{"formula": "elementary step CH3C(O)O* + O* → CH2C(O)O* + OH* on Mo(111)", "xc": "harmonic transition-state theory on optB88-vdW//rev-vdW-DF2", "remark": "the same calculation in rev-vdW-DF2 missed its lab check on barriers", "log10 of the forward rate constant in site⁻¹ s⁻¹ at 200 °C and unit coverages": 6.1, "log10 of the forward rate constant in site⁻¹ s⁻¹ at 300 °C and unit coverages": 7.0, "log10 of the forward rate constant in site⁻¹ s⁻¹ at 400 °C and unit coverages": 7.7, "log₁₀(k_−1/s⁻¹), reverse step, per site with θ = 1 for each reacting adsorbate, T = 300 °C": 10.1}
{"formula": "a free-standing (010) film of 10 cation layers cut from β (C2/m) Ga2O3", "case": "indexed on a 12.2 × 3.0 × 5.8 Å cell, with 10 H2O taken up on each face per 69 Å² cell", "xc": "r2SCAN+rVV10", "remark": "not checked against measurements; some molecules are loosely bound and turn easily; sensitive to the arrangement of H", "absolute value of the vacuum-level discontinuity across the film [eV]": 0.00}
{"formula": "pristine Rh(111)", "case": "MoCl5 adsorbed, 0.99 nm² cell", "xc": "optB88-vdW//r2SCAN+rVV10", "remark": "not checked against measurements; its electronic state is in doubt; r2SCAN+rVV10's magnetism here may be an artefact", "molecular adsorption energy (negative if bound) [eV]": -4.23}
{"formula": "the gas-phase dissociative electron attachment e⁻ + SnHBr2 → SnHBr + Br⁻", "xc": "CCSD(T)//ωB97X-D3(BJ)", "remark": "not checked against measurements", "thermodynamic threshold (T = 0 K) [eV]": -1.40}
{"formula": "cubic ZrN", "sg": "Fm-3m", "case": "vacancy-assisted Co migration, on N's site, paired with a vacancy of N", "xc": "DFT (r2SCAN)", "remark": "not checked against measurements", "impurity–vacancy binding energy (positive if attractive) [eV]": 0.03}
{"formula": "a vacancy of W beside an adatom of H in free-standing monolayer 2H-WSe2", "xc": "rev-vdW-DF2", "remark": "such values missed their lab check", "(−/2−) thermodynamic transition level above the valence band edge [eV]": 1.78, "(−/2−) thermodynamic transition level below the conduction band edge [eV]": -0.18, "vacuum-aligned ε(-1/-2) [eV]": -3.54}
{"formula": "removal of CO from gaseous FeI2(CO)3 to leave FeI2(CO)2", "xc": "B2GP-PLYP-D3(BJ)//ωB97X-D3(BJ)", "remark": "not checked against measurements; a ground state's spin is unsure", "BDE(0 K) [eV]": 0.42}
{"formula": "the reaction SiF2N(CH3)2* → N(CH3)2* + SiF2* on Si-terminated C54-TiSi2(111)", "xc": "RPBE//rev-vdW-DF2", "remark": "not checked against measurements", "Δ_rE for separately adsorbed species [eV]": 0.62}
{"formula": "zinc-blende GaAs", "sg": "F-43m", "case": "N on As's site next to interstitial H, in its lowest form at each charge", "xc": "DD-r2SCAN", "lowest principal elastic dipole moment at charge 0 (positive sign: defect expands the lattice) [eV]": -9.9, "middle principal value of the elastic dipole tensor P_ij at q = 0 (positive = expands the crystal) [eV]": -9.9, "highest principal component of the elastic dipole tensor, P_max (charge state 0, positive for expansion of the host) [eV]": 4.2}
{"formula": "unsaturated Si bond on an Si atom bonded to one Ge, one O and one Si near the interface of HfO2/SiO2 on Si0.75Ge0.25(001) with the in-plane lattice constant of Si", "case": "0.6 Å into the Si0.75Ge0.25 from interface 1, the upper (001) face of Si0.75Ge0.25 against SiO2, total charge 0, reaction: Si• + H2S → Si-SH + H", "xc": "LC-ωPBE", "remark": "one path at one site in one model; the released atom ends up bonded, not free; an end point may not be fully relaxed; more than one step, with one saddle converged; not checked against measurements", "E_TS − E_IS [eV]": 0.54}
{"formula": "substitutional chlorine impurity (Cl_O) in amorphous In-Ga-Zn-O of composition In:Ga:Zn = 1:4:1", "case": "at an O site originally bonded to Ga at 1.83 Å, Ga at 1.92 Å, Ga at 2.15 Å", "xc": "DD-PBE0", "remark": "a learned potential made the glass; not checked against measurements; one site in one model; includes a lasting rearrangement of the glass", "(+/−) thermodynamic transition level below the conduction band edge [eV]": -0.18}
{"formula": "TiI* dissociation to Ti* + I* at the N/Ti-terminated TiN(100) surface", "xc": "optB88-vdW//rev-vdW-DF2", "remark": "the same calculation in rev-vdW-DF2 missed its lab check; the top lies below the separated reactants or products", "intrinsic activation energy of the surface step, from the adsorbed reactant [eV]": 0.84}